rhombohedral Ni4 W1 (R-3m) / PBEsol+DMFT / maximum PM-phase persistent d-shell moment: 0.338 μ_B / largest instantaneous d-shell magnetic moment: 1.059 μ_B / mass enhancement m*/m: 2.056
monoclinic As3 B1 Ga4 Sb2 (Cm) / HSE / formation energy per atom: -0.22 eV/atom